DFT results

formula; space group; functional; result
CuMgS₃Sc; R3m; r2SCAN meta-GGA; "mass per unit volume 3.48 g/cm3; E_hull (compound itself excluded from the hull) 50 meV atom⁻¹; cohesive energy 4.59 eV atom⁻¹"
Ag₂GeSSe₂; Cmc2₁; derived from HSE06, and from the study of doping limits (r²SCAN+rVV10, against HSE06's band edges); width of the Fermi-level window between the doping limits 1.11 eV
B₂Cd₇F₈S₆; P4̄; r²SCAN+rVV10; "mass per unit volume 4.34 g/cm3; E_hull (compound itself excluded from the hull) 88 meV atom⁻¹; cohesive energy 3.81 eV atom⁻¹"
Co₂Pd₂Rh; I4/mmm; r2SCAN meta-GGA; formation energy from the elements 0.00 eV atom⁻¹